Relaxed structures from a DFT study of interstitial O near the interface of SiO2 on GaN(1-100)

They can include metastable forms and reference structures, such as a clean host or a free molecule. Learned potentials proposed many of the starting structures, and made any amorphous part.

A periodic cell (Ga80H4N80O71Si35), relaxed in r2SCAN:
270
Lattice="12.7344 0 0 0 10.3688 0 -0.7418 0.9081 25.2844" pbc="T T T"
N 10.886 4.689 0.413
Ga 10.914 2.719 0.589
N 4.561 4.849 0.583
Ga 10.934 7.918 0.633
Ga 1.396 8.03 0.645
N 10.865 9.875 0.632
N 1.484 10.016 0.606
Ga 1.411 2.782 0.666
N 7.698 4.607 0.684
N 1.394 4.737 0.658
Ga 7.751 8.018 0.675
Ga 4.599 2.89 0.781
Ga 4.558 8.072 0.817
N 4.633 10.022 0.821
Ga 7.743 2.698 0.932
N 7.711 9.992 0.886
Ga 12.531 0.226 1.486
Ga 9.33 5.357 1.534
Ga 12.481 5.411 1.463
N 12.523 2.177 1.564
Ga 6.162 5.43 1.627
Ga 2.97 5.472 1.581
N 9.346 7.304 1.619
N 12.54 7.362 1.592
Ga 9.362 0.203 1.711
Ga 3.001 0.284 1.692
N 9.414 2.148 1.717
N 2.991 2.234 1.669
N 2.932 7.413 1.685
N 6.173 7.374 1.672
Ga 6.163 0.269 1.825
N 6.119 2.208 1.813
N 12.515 4.776 3.341
Ga 12.525 2.814 3.404
N 2.985 4.806 3.423
N 9.356 4.768 3.406
Ga 12.535 7.999 3.423
N 12.542 9.963 3.366
Ga 9.385 2.816 3.51
Ga 2.981 2.851 3.491
N 6.162 4.801 3.471
Ga 2.956 8.02 3.507
Ga 6.178 7.997 3.512
Ga 9.363 7.964 3.456
N 9.366 9.922 3.514
N 2.984 9.978 3.496
Ga 6.163 2.852 3.589
N 6.166 9.947 3.597
Ga 1.364 5.423 4.327
Ga 10.955 5.412 4.335
Ga 1.367 0.243 4.362
Ga 4.56 0.245 4.448
Ga 7.786 0.224 4.441
Ga 10.977 0.217 4.37
N 1.372 2.199 4.368
N 4.554 2.199 4.443
N 7.787 2.183 4.434
N 10.976 2.173 4.4
Ga 4.563 5.44 4.386
Ga 7.778 5.418 4.375
N 1.365 7.374 4.406
N 4.562 7.384 4.415
N 7.777 7.361 4.415
N 10.964 7.361 4.386
Ga 1.382 2.83 6.205
Ga 10.959 2.824 6.226
N 1.383 4.786 6.18
N 4.586 4.79 6.223
N 7.781 4.78 6.218
N 10.954 4.779 6.189
Ga 1.387 8.012 6.241
Ga 10.97 8.003 6.227
N 1.387 9.967 6.203
N 10.969 9.957 6.213
Ga 4.576 2.838 6.259
Ga 7.785 2.827 6.258
Ga 4.578 8.014 6.254
Ga 7.781 8.005 6.252
N 4.571 9.964 6.264
N 7.778 9.956 6.263
N -0.195 2.187 7.143
N 2.973 2.19 7.128
Ga -0.199 5.421 7.134
Ga 2.978 5.427 7.115
Ga 6.189 5.423 7.144
Ga 9.375 5.416 7.143
Ga -0.187 10.6 7.145
Ga 2.97 10.606 7.146
Ga 9.38 10.6 7.144
N 6.184 2.191 7.156
N 9.374 2.187 7.171
N -0.184 7.372 7.193
N 2.982 7.378 7.171
N 6.176 7.373 7.167
N 9.385 7.367 7.158
Ga 6.174 10.602 7.155
Ga 2.991 2.831 8.949
N 2.995 4.786 8.944
Ga -0.201 2.833 8.969
Ga 6.194 2.835 8.985
Ga 9.364 2.83 9.01
N -0.198 4.79 8.981
N 6.204 4.788 8.985
N 9.376 4.78 8.985
Ga -0.16 8.01 9.045
Ga 3.002 8.02 9.016
Ga 6.182 8.01 9.009
Ga 9.398 8.01 8.992
N -0.185 9.958 8.978
N 2.985 9.965 8.975
N 6.172 9.96 8.978
N 9.369 9.965 8.974
N 1.398 2.168 9.835
N 4.591 2.181 9.856
N 7.767 2.204 9.949
N 10.956 2.194 9.923
Ga 1.413 5.445 9.872
Ga 4.59 5.433 9.866
Ga 7.799 5.401 9.938
Ga 10.947 5.413 9.942
N 7.801 7.355 9.883
Ga 1.404 10.579 9.912
Ga 4.576 10.59 9.898
Ga 7.762 10.615 9.875
Ga 10.959 10.604 9.884
N 1.45 7.392 10.01
N 4.583 7.384 9.966
N 10.98 7.368 9.97
Ga 1.423 2.845 11.614
Ga 4.583 2.84 11.656
N 1.432 4.796 11.669
N 4.596 4.797 11.672
Ga 7.818 8.022 11.679
N 1.41 9.944 11.747
N 4.556 9.954 11.716
N 7.746 9.967 11.674
N 10.948 9.964 11.696
Ga 7.742 2.831 11.812
Ga 10.957 2.835 11.761
N 7.823 4.774 11.801
N 10.913 4.779 11.79
Ga 4.616 8.018 11.832
Ga 10.973 8.028 11.803
Ga 1.516 8.023 11.91
N 2.986 2.215 12.52
N 9.363 2.143 12.643
N -0.134 2.156 12.589
Ga -0.159 5.311 12.649
Ga 3.017 5.418 12.645
N 6.28 7.32 12.62
Ga -0.198 10.561 12.64
Ga 9.344 10.58 12.601
N 6.118 2.13 12.714
Ga 6.177 5.365 12.655
N -0.114 7.262 12.667
N 9.372 7.423 12.73
Ga 6.157 10.535 12.664
Ga 2.991 10.609 12.717
Ga 9.373 5.435 12.839
N 3.129 7.387 13.065
H 9.397 2.421 13.626
O 0.171 7.298 14.125
Si 0.067 2.784 14.219
Si 2.929 2.867 14.159
O -0.137 4.368 14.199
O 6.04 4.392 14.187
O 2.942 4.455 14.15
O 6.065 9.52 14.183
O 9.125 9.788 14.199
H 2.89 10.242 14.188
Si 5.794 2.82 14.325
Si 6.349 7.949 14.27
Si 9.209 8.197 14.336
O 12.252 9.814 14.264
O 9.415 5.048 14.628
O 1.532 2.315 14.771
O 4.305 2.347 14.821
O 5.162 7.055 14.93
Si 3.596 7.519 14.881
O 7.803 7.605 14.928
Si 12.069 8.43 15.012
O 11.654 2.02 15.051
O 10.548 7.857 15.167
O 6.718 2.11 15.41
O 3.731 8.916 15.745
O 2.677 6.531 15.772
Si 9.304 4.719 16.199
O -0.001 8.397 16.456
Si 11.386 2.379 16.596
O 10.345 3.571 16.641
O 7.869 4.091 16.58
Si 7.279 2.622 16.833
O 8.274 1.4 17.131
O 0.037 2.871 17.259
O 9.556 5.896 17.282
O 10.844 1.083 17.395
Si 2.544 6.401 17.396
Si 3.679 9.154 17.367
O 2.447 10.208 17.509
O 0.99 6.442 17.852
Si 0.004 7.731 17.928
O 3.243 5.083 18.012
O 3.288 7.708 17.991
O 6.262 2.804 18.054
Si 9.415 0.983 18.157
O 4.957 9.603 18.295
O 11.307 7.333 18.481
Si 9.975 6.472 18.727
O 9.226 9.851 18.652
Si 0.333 2.648 18.831
Si 1.524 10.158 18.841
O 0.558 8.877 18.903
O 0.681 1.108 19.071
O 4.022 2.839 19.229
O 1.509 3.6 19.282
Si 3.016 4.089 19.281
O 8.772 7.399 19.26
O 9.335 2.047 19.379
Si 5.593 2.576 19.496
O 11.777 3.029 19.698
Si 8.605 8.9 19.798
Si 5.587 9.86 19.809
O 5.822 1.073 19.988
O 10.309 5.459 19.96
O 7.03 9.159 19.975
O 2.576 9.986 20.027
Si 10.533 2.333 20.435
O 6.184 3.539 20.665
O 3.219 4.772 20.717
O 3.202 7.335 20.733
O 11.019 0.894 20.957
Si 3.126 8.913 21.079
O 4.698 9.352 21.088
O 8.093 5.269 21.232
O 5.479 6.016 21.185
O 9.47 9.127 21.164
Si 9.68 4.974 21.376
Si 3.864 6.046 21.42
O 9.97 3.381 21.524
Si 6.566 4.85 21.526
O 12.069 8.918 21.812
Si 10.762 9.895 21.782
O 2.049 8.964 22.266
O 10.33 5.678 22.721
Si 0.567 9.195 22.857
O 3.466 5.954 23.005
O 0.338 10.795 23.143
O 6.499 4.694 23.15
O 10.543 10.414 23.292
O 2.653 0.874 23.824
O 8.23 11.047 23.808
O 8.245 6.518 23.9
O 5.449 11.091 23.882
Si 9.851 6.423 24.093
Si 6.844 5.841 24.235
O 5.623 6.877 24.154
O 0.483 8.349 24.225
Si 9.765 1.028 24.272
Si 1.116 1.253 24.26
Si 4.024 6.677 24.33
O 10.381 7.9 24.344
O 10.121 2.59 24.36
O 0.797 2.817 24.354
Si 6.885 1.186 24.529
Si 4.046 1.306 24.491
O 4.077 2.902 24.525
O 3.466 8.154 24.524
H 7.106 8.726 24.455
O 7 2.762 24.639
H 0.679 6.001 24.982

A periodic cell (Ga80H4N80O71Si35), relaxed in r2SCAN:
270
Lattice="12.7344 0 0 0 10.3688 0 -0.7418 0.9081 25.2844" pbc="T T T"
N 10.891 4.729 0.396
Ga 10.905 2.756 0.578
Ga 10.931 7.962 0.636
Ga 1.386 8.069 0.629
N 10.851 9.916 0.639
N 1.468 10.059 0.6
Ga 1.404 2.822 0.676
N 7.708 4.636 0.695
N 1.397 4.774 0.662
N 4.578 4.869 0.663
Ga 7.734 8.043 0.675
Ga 4.595 2.911 0.803
Ga 4.548 8.094 0.816
N 4.624 10.044 0.821
Ga 7.732 2.723 0.931
N 7.699 10.011 0.889
Ga 12.519 0.263 1.486
Ga 9.337 5.387 1.529
Ga 12.477 5.447 1.454
N 12.509 2.212 1.559
Ga 2.961 5.505 1.601
N 9.337 7.334 1.603
N 12.536 7.396 1.585
Ga 9.346 0.236 1.711
Ga 2.987 0.308 1.688
N 9.406 2.179 1.709
N 2.981 2.257 1.674
Ga 6.176 5.452 1.664
N 2.917 7.446 1.677
N 6.163 7.395 1.677
Ga 6.152 0.291 1.828
N 6.116 2.228 1.825
N 12.497 4.801 3.331
Ga 12.504 2.841 3.4
N 2.963 4.826 3.432
N 9.342 4.791 3.398
Ga 9.343 7.989 3.439
Ga 12.519 8.025 3.413
N 12.522 9.989 3.361
Ga 9.368 2.84 3.504
Ga 2.962 2.872 3.494
N 6.152 4.817 3.493
Ga 2.935 8.045 3.499
Ga 6.158 8.02 3.512
N 9.345 9.945 3.509
N 2.963 10.001 3.492
Ga 6.148 2.869 3.599
N 6.146 9.967 3.599
Ga 1.34 5.443 4.323
Ga 10.936 5.433 4.324
Ga 7.768 0.243 4.441
Ga 10.956 0.239 4.364
Ga 1.345 0.265 4.356
Ga 4.537 0.264 4.446
N 1.349 2.219 4.362
N 4.534 2.216 4.443
N 7.774 2.2 4.434
N 10.955 2.193 4.393
Ga 7.769 5.437 4.378
Ga 4.542 5.458 4.389
N 1.344 7.393 4.391
N 4.538 7.402 4.404
N 7.763 7.38 4.4
N 10.942 7.381 4.363
Ga 1.351 2.843 6.2
Ga 10.928 2.837 6.218
N 1.348 4.797 6.171
N 4.552 4.802 6.221
N 7.758 4.791 6.213
N 10.919 4.791 6.171
Ga 1.355 8.026 6.221
Ga 4.543 8.027 6.241
Ga 7.756 8.02 6.234
Ga 10.933 8.018 6.201
N 1.357 9.981 6.195
N 10.938 9.971 6.204
Ga 4.546 2.85 6.259
Ga 7.762 2.839 6.257
N 4.54 9.976 6.259
N 7.753 9.97 6.261
N 2.94 2.2 7.124
N 6.156 2.2 7.146
N 12.506 2.195 7.132
Ga 2.939 5.436 7.107
Ga 6.162 5.432 7.125
Ga 9.347 5.426 7.137
Ga 12.496 5.429 7.113
N 6.149 7.381 7.129
N 9.355 7.378 7.139
N 12.51 7.379 7.149
Ga 2.938 10.615 7.141
Ga 6.145 10.614 7.147
Ga 9.355 10.611 7.146
Ga 12.515 10.612 7.136
N 9.349 2.197 7.171
N 2.943 7.386 7.151
Ga 2.946 2.834 8.947
N -0.258 4.783 8.948
N 2.94 4.791 8.938
Ga -0.245 2.83 8.958
Ga 6.159 2.838 8.976
Ga 9.331 2.833 9.011
N 6.17 4.789 8.96
N 9.338 4.782 8.977
Ga -0.223 8.017 8.986
Ga 2.943 8.021 8.995
Ga 6.148 8.018 8.96
Ga 9.356 8.017 8.972
N -0.222 9.965 8.965
N 2.944 9.965 8.967
N 6.139 9.967 8.968
N 9.342 9.972 8.977
N 1.352 2.167 9.828
N 4.553 2.179 9.84
Ga 1.335 5.436 9.844
Ga 4.556 5.43 9.827
N 7.752 7.358 9.846
N 7.728 2.208 9.944
N 10.921 2.196 9.932
Ga 7.758 5.404 9.919
Ga 10.908 5.408 9.934
N 1.352 7.384 9.945
N 4.552 7.382 9.891
N 10.938 7.363 9.927
Ga 1.366 10.581 9.91
Ga 4.538 10.594 9.884
Ga 7.729 10.621 9.868
Ga 10.936 10.605 9.898
Ga 1.344 2.833 11.611
Ga 4.545 2.821 11.644
N 1.303 4.784 11.642
N 4.569 4.773 11.624
Ga 7.768 8.026 11.636
Ga 4.598 8.042 11.723
N 1.377 9.943 11.74
N 10.941 9.944 11.71
N 4.524 9.971 11.712
N 7.715 9.973 11.669
Ga 7.699 2.835 11.807
Ga 10.926 2.843 11.771
N 7.771 4.777 11.778
N 10.88 4.79 11.789
Ga 1.332 8.011 11.814
Ga 10.947 7.994 11.756
N 2.931 2.248 12.515
Ga 2.944 5.345 12.509
N -0.185 2.133 12.617
N 9.322 2.142 12.637
Ga 6.125 5.38 12.626
N 2.998 7.293 12.603
N 6.221 7.34 12.596
N 9.318 7.406 12.635
Ga 9.322 10.576 12.586
N 6.077 2.142 12.725
Ga -0.227 5.365 12.713
Ga -0.213 10.532 12.692
Ga 2.95 10.607 12.74
Ga 6.125 10.55 12.659
Ga 9.32 5.423 12.816
N -0.232 7.318 12.868
H 9.35 2.419 13.621
O 2.839 7.791 13.971
Si 2.874 2.943 14.142
O 2.853 4.543 14.107
Si 0.014 2.774 14.241
O -0.244 4.352 14.227
O 6.013 4.429 14.169
Si 6.387 7.978 14.242
Si 9.255 8.165 14.243
O 6.097 9.547 14.184
O 9.216 9.761 14.186
H 2.958 10.355 14.238
Si 5.749 2.863 14.328
O -0.221 9.604 14.267
Si 12.203 8.052 14.505
O 9.36 4.981 14.597
O 1.5 2.375 14.783
O 4.247 2.448 14.819
O 7.851 7.608 14.862
O 10.647 7.704 14.909
O 5.281 7.079 15.002
O 11.665 1.921 15.082
Si 3.765 7.514 15.309
O 6.634 2.154 15.445
O 0.219 7.39 15.78
O 3.878 8.953 16.041
Si 9.301 4.682 16.181
O 3.088 6.395 16.227
Si 11.36 2.292 16.622
O 10.352 3.524 16.599
O 7.856 4.098 16.617
Si 7.246 2.635 16.856
O 8.275 1.433 17.089
O 9.584 5.878 17.233
O 0.01 2.741 17.316
O 10.785 1.02 17.442
Si 0.128 7.594 17.403
O 0.478 9.161 17.624
Si 3.948 9.23 17.626
Si 2.833 6.455 17.824
O 2.835 10.368 17.922
O 6.283 2.744 18.136
O 1.241 6.609 18.064
Si 9.352 1.074 18.2
O 11.468 7.311 18.153
O 3.616 7.79 18.321
O 5.354 9.682 18.277
O 3.454 5.153 18.529
Si 10.102 6.563 18.598
Si 1.415 10.007 18.622
Si 0.386 2.514 18.87
O 8.969 10.065 18.878
O 0.693 0.96 19.147
O 8.931 7.549 19.114
O 1.647 3.413 19.186
O 9.385 2.271 19.296
O 4.155 2.746 19.499
Si 3.091 3.944 19.546
Si 5.743 2.502 19.631
O 11.907 2.992 19.804
O 1.772 9.045 19.845
O 10.405 5.63 19.915
Si 8.572 8.899 19.904
Si 5.663 9.829 19.881
O 6.028 1.007 20.158
O 6.983 8.957 20.258
Si 10.536 2.43 20.43
O 6.416 3.476 20.739
O 4.325 9.43 20.729
O 10.837 0.944 20.966
O 3.136 7.11 20.953
Si 2.88 8.695 20.95
O 3.086 4.503 21.054
O 8.118 5.436 21.15
O 9.485 9.06 21.242
Si 9.715 5.13 21.305
O 5.39 5.827 21.258
O 9.989 3.536 21.469
Si 6.66 4.848 21.546
Si 3.798 5.821 21.619
O 12.084 9.013 21.779
Si 10.736 9.933 21.805
O 2.08 9.085 22.284
O 10.325 5.798 22.686
Si 0.575 9.284 22.838
O 0.328 10.881 23.124
O 6.692 4.714 23.167
O 3.437 5.798 23.202
O 10.551 10.445 23.32
O 2.638 0.933 23.837
O 8.221 11.068 23.81
O 8.258 6.642 23.944
O 5.433 11.108 23.876
Si 9.865 6.497 24.085
O 5.618 6.851 24.135
O 0.485 8.426 24.198
Si 9.753 1.062 24.279
Si 1.102 1.315 24.26
O 10.101 2.626 24.349
Si 6.889 5.887 24.253
O 0.782 2.877 24.357
Si 4.033 6.659 24.412
O 10.427 7.957 24.351
H 7.029 8.765 24.45
Si 6.869 1.2 24.53
Si 4.038 1.338 24.495
O 4.09 2.934 24.542
O 3.47 8.139 24.539
O 6.97 2.773 24.648
H 0.692 6.027 24.982

A periodic cell (Ga80H4N80O71Si35, charge -2), relaxed in r2SCAN:
270
Lattice="12.7344 0 0 0 10.3688 0 -0.7418 0.9081 25.2844" pbc="T T T"
N 10.901 4.726 0.391
Ga 10.919 2.753 0.578
Ga 10.942 7.958 0.624
Ga 1.395 8.066 0.638
N 10.864 9.914 0.627
N 1.482 10.057 0.595
Ga 1.415 2.819 0.678
N 7.715 4.631 0.691
N 1.407 4.771 0.657
N 4.587 4.869 0.662
Ga 7.744 8.041 0.652
Ga 4.606 2.91 0.807
Ga 4.557 8.093 0.817
N 4.635 10.045 0.811
Ga 7.744 2.72 0.933
N 7.711 10.012 0.874
Ga 12.531 0.259 1.491
Ga 9.347 5.383 1.528
Ga 12.49 5.442 1.461
N 12.521 2.207 1.552
Ga 2.969 5.501 1.608
N 9.344 7.33 1.571
N 12.541 7.392 1.572
Ga 9.359 0.233 1.704
Ga 2.999 0.306 1.693
N 9.419 2.175 1.698
N 2.992 2.254 1.668
Ga 6.186 5.452 1.668
N 2.927 7.442 1.667
N 6.179 7.395 1.654
Ga 6.164 0.288 1.824
N 6.128 2.224 1.817
N 12.509 4.791 3.321
N 12.535 9.98 3.349
Ga 12.519 2.832 3.404
N 2.973 4.816 3.424
N 9.357 4.782 3.38
Ga 9.355 7.983 3.413
Ga 12.529 8.015 3.409
Ga 9.384 2.833 3.502
Ga 2.971 2.863 3.5
N 6.164 4.809 3.483
Ga 2.946 8.034 3.501
Ga 6.175 8.013 3.499
N 9.363 9.939 3.489
N 2.973 9.991 3.483
Ga 6.159 2.862 3.601
N 6.16 9.961 3.585
Ga 1.351 5.432 4.335
Ga 10.949 5.423 4.324
N 10.942 7.37 4.322
Ga 1.356 0.249 4.368
Ga 7.786 0.237 4.43
Ga 10.972 0.23 4.365
Ga 4.547 0.253 4.448
N 1.361 2.204 4.354
N 4.545 2.205 4.429
N 7.79 2.192 4.415
N 10.969 2.184 4.381
Ga 4.553 5.448 4.393
Ga 7.786 5.428 4.372
N 1.352 7.381 4.367
N 4.559 7.39 4.364
N 7.785 7.37 4.36
Ga 1.362 2.824 6.211
Ga 10.948 2.822 6.223
N 1.357 4.775 6.162
N 4.565 4.781 6.205
N 7.782 4.776 6.189
N 10.932 4.77 6.152
Ga 1.363 7.993 6.227
Ga 4.562 8.007 6.22
Ga 7.788 8.008 6.204
Ga 10.937 8.005 6.17
N 1.363 9.955 6.186
N 4.55 9.96 6.244
N 7.779 9.959 6.232
N 10.955 9.96 6.188
Ga 4.55 2.833 6.262
Ga 7.781 2.828 6.251
N 2.949 2.167 7.111
N 6.174 2.185 7.115
N 12.519 2.167 7.126
Ga 2.948 5.42 7.122
Ga 6.179 5.416 7.109
Ga 9.368 5.411 7.133
Ga 12.507 5.413 7.129
N 2.975 7.361 7.077
N 6.19 7.361 7.05
N 9.371 7.363 7.115
N 12.482 7.358 7.078
Ga 6.163 10.602 7.121
Ga 9.376 10.595 7.14
N 9.364 2.181 7.157
Ga -0.201 10.585 7.159
Ga 2.939 10.58 7.158
N -0.254 4.732 8.937
N 2.953 4.739 8.927
N 6.196 4.764 8.924
Ga 6.196 8.001 8.888
N 6.174 9.952 8.918
Ga -0.219 2.791 8.975
Ga 2.943 2.793 8.956
Ga 6.17 2.823 8.958
Ga 9.353 2.818 9.01
N 9.359 4.763 8.96
Ga -0.213 7.98 8.96
Ga 2.936 7.952 8.989
Ga 9.391 7.995 8.967
N -0.218 9.939 8.977
N 2.946 9.92 8.963
N 9.366 9.952 8.957
N 1.332 7.329 9.701
N 4.634 7.36 9.728
N 1.363 2.075 9.833
N 4.574 2.137 9.799
Ga 4.565 5.426 9.803
N 7.782 7.338 9.799
Ga 4.552 10.554 9.837
Ga 7.747 10.606 9.836
N 7.743 2.193 9.921
N 10.928 2.17 9.937
Ga 7.773 5.388 9.897
Ga 10.936 5.385 9.938
Ga 1.347 5.473 9.855
N 10.946 7.339 9.937
Ga 10.951 10.578 9.911
Ga 1.382 10.449 9.997
Ga 1.339 2.802 11.596
Ga 4.569 2.795 11.602
N 1.265 4.722 11.618
N 4.621 4.705 11.57
Ga 4.538 7.987 11.6
Ga 7.763 8.005 11.595
N 4.54 9.95 11.643
N 7.727 9.956 11.623
N 10.943 9.918 11.721
Ga 7.708 2.824 11.788
Ga 10.934 2.831 11.778
N 7.788 4.762 11.755
N 10.885 4.778 11.799
Ga 10.992 7.964 11.786
N 1.395 9.92 11.889
N 2.994 7.129 12.034
Ga 2.966 5.363 12.413
N 2.952 2.257 12.486
N 6.205 7.331 12.493
N -0.193 2.107 12.633
N 9.323 2.115 12.627
Ga 6.117 5.381 12.574
N 9.298 7.392 12.632
Ga 1.556 8.082 12.627
Ga 6.122 10.533 12.591
Ga 9.312 10.541 12.577
N 6.095 2.128 12.707
Ga -0.198 5.359 12.723
Ga -0.233 10.506 12.746
Ga 3.025 10.637 12.735
Ga 9.321 5.416 12.807
N -0.288 7.291 13.015
H 9.337 2.393 13.611
O 2.84 4.567 14.041
Si 2.893 2.977 14.097
O 6.078 4.442 14.14
Si 6.212 7.976 14.132
O 6.071 9.566 14.122
Si 0.035 2.768 14.236
O -0.258 4.335 14.243
Si 9.104 8.134 14.239
O 9.085 9.734 14.171
H 3.261 10.47 14.227
Si 5.772 2.882 14.293
O 12.305 9.587 14.332
O 2.237 8.193 14.384
O 9.356 4.978 14.613
Si 12.029 8.028 14.608
O 4.91 7.209 14.701
O 1.531 2.381 14.761
O 4.268 2.513 14.802
O 7.667 7.566 14.805
O 10.461 7.693 14.993
O 11.702 1.917 15.114
Si 3.469 7.746 15.267
O 6.652 2.186 15.435
O -0.003 7.381 15.922
O 4.001 9.044 16.125
Si 9.321 4.696 16.193
O 3.02 6.541 16.267
Si 11.386 2.311 16.634
O 10.372 3.538 16.624
O 7.886 4.109 16.673
Si 7.263 2.641 16.844
O 8.296 1.434 17.073
O 0.031 2.765 17.341
O 9.624 5.891 17.258
O 10.81 1.045 17.476
Si 0.066 7.65 17.509
O 0.471 9.214 17.692
Si 3.974 9.281 17.688
Si 2.794 6.548 17.846
O 2.851 10.419 17.997
O 6.304 2.704 18.137
Si 9.358 1.071 18.194
O 1.204 6.681 18.159
O 11.422 7.41 18.319
O 3.589 7.86 18.401
O 5.368 9.728 18.374
O 3.417 5.223 18.529
Si 10.072 6.583 18.64
Si 1.425 10.057 18.672
Si 0.382 2.557 18.898
O 8.976 10.05 18.862
O 0.709 1.015 19.203
O 1.617 3.483 19.246
O 8.859 7.529 19.155
O 9.357 2.248 19.316
O 4.139 2.794 19.434
Si 3.084 4 19.529
Si 5.72 2.531 19.618
O 11.876 3.022 19.809
O 10.379 5.623 19.938
Si 8.565 8.913 19.917
O 1.765 9.114 19.916
Si 5.659 9.876 19.966
O 5.978 1.066 20.242
O 6.997 9.028 20.337
Si 10.519 2.43 20.432
O 6.376 3.539 20.707
O 4.336 9.442 20.819
O 10.855 0.949 20.965
O 3.112 7.125 20.973
Si 2.881 8.715 20.989
O 3.139 4.516 21.055
O 8.113 5.448 21.183
O 9.509 9.063 21.234
Si 9.704 5.12 21.325
O 5.401 5.9 21.269
O 9.958 3.521 21.48
Si 6.642 4.882 21.548
Si 3.808 5.85 21.625
O -0.637 9.014 21.782
Si 10.754 9.936 21.801
O 2.089 9.072 22.337
O 10.338 5.778 22.698
Si 0.576 9.282 22.854
O 0.335 10.882 23.131
O 6.654 4.714 23.166
O 3.449 5.803 23.207
O 10.561 10.447 23.314
O 2.649 0.946 23.827
O 8.233 11.078 23.795
O 8.261 6.616 23.929
O 5.445 11.12 23.865
Si 9.869 6.487 24.09
O 5.627 6.86 24.141
O 0.464 8.421 24.208
Si 9.765 1.064 24.275
Si 1.114 1.317 24.264
O 10.116 2.628 24.34
Si 6.887 5.88 24.257
O 10.415 7.956 24.332
O 0.791 2.878 24.353
Si 4.042 6.662 24.42
H 7.044 8.779 24.423
Si 6.883 1.206 24.523
Si 4.05 1.344 24.493
O 4.102 2.94 24.54
O 3.479 8.142 24.535
O 6.989 2.779 24.641
H 0.703 6.026 24.979
